Calculated properties

| compound | system | method | remark | result |
|---|---|---|---|---|
| dissociation of adsorbed CH$_3$CH$_2$CHCH$_2$ into adsorbed CH$_3$CHCHCH$_2$ and H on Ir(100) | - | harmonic transition-state theory on r²SCAN+rVV10//rev-vdW-DF2 | the same calculation in rev-vdW-DF2 missed its lab check on barriers | log10 of the forward rate constant in s⁻¹ (200 °C) 10.7; log10 of the forward rate constant in s⁻¹ (300 °C) 11.0; log10 of the forward rate constant in s⁻¹ (400 °C) 11.3; log10 of the backward rate constant in s⁻¹ (300 °C, per site at unit coverages) 3.6; log10 of the reaction probability per collision from the gas (300 °C) 0.0 |
| decomposition of adsorbed CC(O)CHC(O)O to adsorbed OC(O)CHCO and adsorbed atomic carbon on the Rh(100) surface | - | harmonic transition-state theory on optB88-vdW//rev-vdW-DF2 | the same calculation in rev-vdW-DF2 missed its lab check on barriers | log10 of the forward rate constant in s⁻¹ (200 °C) 3.8; log10 of the forward rate constant in s⁻¹ (300 °C) 5.5; log10 of the forward rate constant in s⁻¹ (400 °C) 6.7; log10 of the backward rate constant in s⁻¹ (300 °C, per site at unit coverages) -2.1 |
| reaction Ru(EtCp)(dmpd)* → Ru(cyclo[C(CH2CH3)CCHCHCH])(dmpd)* + H* on Ru(10-15) precovered with 11.8 H per nm² | 1.69 nm² cell, dmpd: 2,4-dimethylpentadienyl | harmonic transition-state theory on optB88-vdW//rev-vdW-DF2 | the same calculation in rev-vdW-DF2 missed its lab check on clean surfaces' barriers; the barrier may be far too high, as the path may not begin at the reactant's lowest pose; may be too fast, as any rise to the separated fragments isn't counted | log10 of the forward rate constant in s⁻¹ (200 °C) 1.5; log10 of the forward rate constant in s⁻¹ (300 °C) 3.5; log10 of the forward rate constant in s⁻¹ (400 °C) 4.9; log10 of the reaction probability per collision from the gas (300 °C, if the layer doesn't block it) 0.0 |